| formula | symmetry | theory | isotropic shear modulus μ (Hill approximation) [GPa] | VRH Young's modulus [GPa] | maximum phonon frequency at Γ (simulation cell) [cm^-1] | mixing enthalpy with respect to C2/m Hf2GeSiO8 and C2/m Pb2GeSiO8 [meV atom⁻¹] | VRH Poisson's ratio | aggregate compressional wave velocity VP [km s⁻¹] |
|---|---|---|---|---|---|---|---|---|
| PbHfGeSiO8 | P-1 | SevenNet-0 (machine-learned potential) | 90.03 | 233.5 | 761.8 | 7.777 | 0.297 | 6.383 |